First-principles data

Q: What does DFT-r2SCAN give for CaCuSi2 (Cmcm)?
A: The permittivity at 633 nm (ε1) is 5.0 and the permittivity at 633 nm (ε2) is 14.